Crystal & Symmetry & Method & Remark & Highest zone-center phonon [cm⁻¹] \\
\hline
Sr5LaAlHf3Ge2O18 & Cm & r²SCAN & without LO-TO splitting & 825 \\
Zr2O3(TeO3) & P21 & r²SCAN & without LO-TO splitting & 763 \\
AcTaO4 & C2/c, No. 15 & r²SCAN & without LO-TO splitting & 800 \\
La2O2(SeO4) & C2/c, No. 15 & HSE06 & without LO-TO splitting & 918 \\
ordered CaHf0.5Zr0.5O3 & R3, No. 146 & r²SCAN & without LO-TO splitting & 662 \\
Bi4Si3O12 (bismuth orthosilicate) & I-43d, No. 220 & r²SCAN & without LO-TO splitting & 984 \\